r2SCAN+rVV10 gives a slab model of the orthorhombic Pca21 HfO2 (111) surface (free-standing, 5 cation layers) (polar axis along c, 1 HCl adsorbed on each surface per 45 Å² cell) (remark: not checked against measurements; sensitive to the arrangement of H; the k-mesh can miss a band edge) an electron affinity from the bulk CBM at the positive polar surface of 1.89 eV and an Eea relative to the bulk conduction-band edge (negatively polarised face) of 4.25 eV. HSE06 on r2SCAN+rVV10 geometries predicts that a slab model of the orthorhombic Pca21 Hf0.5Zr0.5O2 (100) surface (free-standing, 6 cation layers) (c as the polar axis, Hf layers alternating with Zr layers, each surface carrying 1 adsorbed H2O per 26 Å²) (remark: not checked against measurements; sensitive to the arrangement of H; the k-mesh can miss a band edge) has an electron affinity from the bulk CBM at the positive polar surface of 2.22 eV and an Eea relative to the bulk conduction-band edge (negatively polarised face) of 2.43 eV. r2SCAN+rVV10 predicts that a slab model of the orthorhombic Pca21 ZrO2 (111) surface (free-standing, 5 cation layers) (polar axis along c, 1 HF adsorbed on each surface per 46 Å² cell) (remark: not checked against measurements; it may have no barrier to the lower form; sensitive to the arrangement of H; only metastable; the k-mesh can miss a band edge) has an electron affinity from the bulk CBM at the positive polar surface of 2.69 eV and an Eea relative to the bulk conduction-band edge (negatively polarised face) of 4.18 eV.